Simulation summary

| Formula | Symmetry | Functional | Result |
|---|---|---|---|
| Pa3NbSb5 | P63/mcm | r²SCAN+rVV10 | enthalpy of formation -0.61 eV atom⁻¹ |
| Be2BPN4 | I-4 | r²SCAN | crystallographic density D_x 3.33 g/cm^3; E_compound − E_competing phases 30 meV/atom; cohesive energy per atom 5.73 eV atom⁻¹ |